Task: estimate the MACE-MPA-0 (machine-learned potential) result for KHgTe in C2/m.
Answer: average volume per atom 36.9 Å^3/atom

Q: What does r²SCAN give for Hf4FeCu3 in P4/mmm?
A: The DOS near E_F (about ±0.2 eV) is 0.708 states/eV per atom, the spin polarization near E_F is 4.24 %, the Hill shear modulus is 50.22 GPa, the E_VRH is 134.5 GPa, the elastic tensor component C11 is 208.0 GPa and the elastic tensor component C12 is 103.0 GPa.